{"formula": "α-cristobalite SiO₂(101) with 4.9 Q3 silanols (single Si-OH) per nm²", "case": "reaction O-InMe2* + O3 → O-InMe(OOOMe)* (oxidant's insertion; following O-H* + InMe3 → O-InMe2* + CH4; the grafted In is bonded to one O and one OH of the surface), 1.63 nm² cell", "xc": "transition-state theory on rev-vdW-DF2//r2SCAN+rVV10", "remark": "not checked against measurements; one determinant describes ozone poorly", "log10 of the rate in s⁻¹ per unoccupied site for gas-phase reactant at 1 Torr crossing the barrier at 400 °C": 4.7}